Computed values

- Bi$_2$SSb$_2$SeTe$_4$, 2D slab: r2SCAN+D3(BJ) (remark: doubtful: it includes the strain energy of another functional's geometry) alloy formation energy referenced to the corresponding Bi$_2$Sb$_2$SeTe$_5$ and Bi$_2$Sb$_2$SeS$_5$ sheets 15.26 meV per atom